Simulation summary

| compound | symmetry | method | remark | enthalpy of mixing ΔH_mix from the Fm3̄m end members Sr₂AlNbO₆ and Pb₂AlNbO₆ [meV atom⁻¹] |
|---|---|---|---|---|
| SrPbAlNbO₆ | F4̄3m | SevenNet-l3i5 (machine-learned potential) | doubtful: the cell and its end members may not have kept one structure | 0.620 |